Ge1 Ni4 Si1 (Pmn2₁) by PBEsol → density of states within about 0.4 eV of the Fermi level 0.436 states/eV per atom
Ga1 Pt6 Ta1 (P4/mmm) by rMS-RPBEl → density of states within about 0.4 eV of the Fermi level 0.318 states/eV per atom
Nb1 S8 Ta2 W1 (P6̄m2), neutral hydrogen interstitial, 36-atom simulation cell by rVV10 → density of states within about 0.4 eV of the Fermi level 0.444 states/eV per atom
Ag2 As2 Ca1 Li2 (R3̄m), neutral silver vacancy, 28-atom simulation cell by r²SCAN → density of states within about 0.4 eV of the Fermi level 0.130 states/eV per atom
Ag1 Au3 Sb1 (C2/c) by r²SCAN → density of states within about 0.4 eV of the Fermi level 0.320 states/eV per atom
Ga8 La2 Ni1 (Cmmm), scandium substitutional on lanthanum, substituted fraction x = 1/6 by HSE06 → density of states within about 0.4 eV of the Fermi level 0.345 states/eV per atom
Ca1 Zn1 (R3̄m) by HSE06 → density of states within about 0.4 eV of the Fermi level 0.605 states/eV per atom
C6 Cr1 Nb4 Zr1 (P2/m) by PBEsol (remark: not the ground state) → density of states within about 0.4 eV of the Fermi level 0.414 states/eV per atom, spin polarisation near the Fermi level 13.06 %, largest spin moment on one atom 1.657 μB
Sc5AsSe4 (Immm), neutral Sc vacancy (site 2 of 3), 30-atom cell by r²SCAN+SOC → density of states within about 0.4 eV of the Fermi level 0.491 states/eV per atom
S3 Se5 Ta1 W3 (Pm) by rVV10 → density of states within about 0.4 eV of the Fermi level 0.329 states/eV per atom
As3 In6 P2 Sb1 (P3m1), neutral indium vacancy (site 4 of 6), 36-atom simulation cell by PBEsol → density of states within about 0.4 eV of the Fermi level 0.422 states/eV per atom
Al2 Mo5 Ru1 (P4̄m2), neutral aluminum-on-ruthenium antisite, 32-atom simulation cell by HISS → density of states within about 0.4 eV of the Fermi level 0.390 states/eV per atom
Ba3 In1 O9 Sb2 (P3̄m1), neutral barium vacancy (site 1 of 2), 45-atom simulation cell by LDA → density of states within about 0.4 eV of the Fermi level 0.034 states/eV per atom
Ca2 P3 Pt7 Sc1 (I4̄m2), neutral platinum vacancy (site 1 of 4), 26-atom simulation cell by OFR2 → density of states within about 0.4 eV of the Fermi level 0.352 states/eV per atom
Ag1 Pt6 Zr1 (P4/mmm), neutral platinum-on-silver antisite, 32-atom simulation cell by LDA → density of states within about 0.4 eV of the Fermi level 0.824 states/eV per atom
Cu1 Ge1 Ti1 (I4/mmm), gallium substitutional on germanium, substituted fraction x = 1/18 by r²SCAN+D3(BJ) → density of states within about 0.4 eV of the Fermi level 0.412 states/eV per atom
La14InSn (P4/mmm), neutral In interstitial, 32-atom cell by r²SCAN+SOC → density of states within about 0.4 eV of the Fermi level 1.269 states/eV per atom
Co2 Ni5 Pd7 (P3m1), manganese substitutional on nickel (site 4 of 5), 6.67% Mn doping by r²SCAN → density of states within about 0.4 eV of the Fermi level 1.044 states/eV per atom, spin polarisation near the Fermi level -64.60 %, net spin moment of the cell 33.81 μB, largest spin moment on one atom 3.946 μB
Cu6 Pd1 Pt5 (P2/m) by vdW-DF2 → density of states within about 0.4 eV of the Fermi level 0.978 states/eV per atom
Hf2 Nb1 Pd9 (P4/mmm), molybdenum substitutional on hafnium, substituted fraction x = 1/4 by OFR2 → density of states within about 0.4 eV of the Fermi level 0.563 states/eV per atom, spin polarisation near the Fermi level 33.34 %, net spin moment of the cell 4.285 μB, largest spin moment on one atom 2.350 μB
LaCuO3 (R-3c), S substituting for O, 1 in 24 by PBEsol → density of states within about 0.4 eV of the Fermi level 0.276 states/eV per atom
Nb5 Te4 (I4/m) by r²SCAN → density of states within about 0.4 eV of the Fermi level 0.596 states/eV per atom
Cr1 W8 (I4/mmm), neutral chromium-on-tungsten antisite (14-fold site), 27-atom simulation cell by r²SCAN → density of states within about 0.4 eV of the Fermi level 0.516 states/eV per atom
Mo4 Re1 S9 Te1 (Cm) by r²SCAN+D3(BJ) → density of states within about 0.4 eV of the Fermi level 0.400 states/eV per atom, spin polarisation near the Fermi level 6.83 %, largest spin moment on one atom 0.406 μB